crystal & space group & case & theory & surface energy of the most stable (011) termination [J m⁻²] & work function of the most stable (011) termination [eV] \\
\hline
TiSnSb & Fddd & face: (0 1 1) & PBEsol & 0.85 & 4.28 \\